Simulation summary

Sc₃MgAl₁₂ (P4/mmm) by r2SCAN → ρλ product along the least favorable axis 18.6 ×10⁻¹⁶ Ω m²
PdPt3Zn4 (I4/mmm) by r2SCAN → incompressibility 188 GPa